CsCaSbCl6 (space group P312), +1% (0001) biaxial strain, out-of-plane dimension fixed by LDA (remark: doubtful: it relaxed to a cell whose proportions differ from the given one's by over 8%) -> calculated smallest direct gap 3.096 eV
V2CoIrSi2 (space group P-4m2) by HSE06 -> calculated smallest direct gap 1.365 eV
CH3GeNO (space group Pnma), pressurized to 4 GPa by HSE06+D3 -> calculated smallest direct gap 6.599 eV
GeSc4STe6 (space group P-3m1) by HSE06 -> calculated smallest direct gap 1.300 eV